{"compound": "Ta2NbB4", "space_group": "Immm", "method": "HSE06 hybrid DFT", "calculated band gap [eV]": 0.0}
{"compound": "Zr3Ir2Cu", "space_group": "Cmmm", "system": "[001] axis strained uniaxially by -3%", "method": "r2SCAN meta-GGA", "electronic density of states near the Fermi level (within about 0.2 eV) [states/eV per atom]": 0.646, "σ (uniaxial, tension positive) [GPa]": -2.868}
{"compound": "HfSiO4", "space_group": "Cmmm", "method": "HSE06 hybrid DFT", "calculated smallest direct gap [eV]": 3.516}
{"compound": "Pb2ZrSnO6", "space_group": "Pmm2", "system": "-1% biaxial strain parallel to (001)", "method": "r2SCAN meta-GGA", "average electron effective mass [m₀]": 0.35}
{"compound": "Co3Pt4Cu5", "space_group": "P3m1", "system": "[11-20] axis strained uniaxially by -0.75%", "method": "DFT (PBEsol)", "atomic volume [Å3/atom]": 13}
{"compound": "BaMgAg2P2O8", "space_group": "P-3", "method": "SevenNet-0 (machine-learned potential)", "bulk modulus K [GPa]": 82}
{"compound": "Pb3MgS4", "space_group": "Pmn21", "method": "r2SCAN meta-GGA", "calculated band gap [eV]": 0.9}
{"compound": "TiPt2Al", "space_group": "P4/mmm", "method": "optB88-vdW", "calculated band gap [eV]": 0.0}